Formula & Case & Theory & Q$_{Bader}$ of Hf (ground state) [e] & Bader charge on core-ionised Hf, counting the hole's positive charge [e] \\
\hline
hydroxylated monoclinic HfO2(-111), with 2.3 terminal OH, 2.3 bridging OH and 2.3 H2O per nm² & surface Hf atom (bonded to 6 O, and to O of the adsorbate; 2.0 Å below the adsorbate-free surface's top heavy atom) beside intact adsorbed iPrOH, coverage 0.76 per nm² & r²SCAN on r²SCAN+rVV10 geometries & 2.67 & 2.82 \\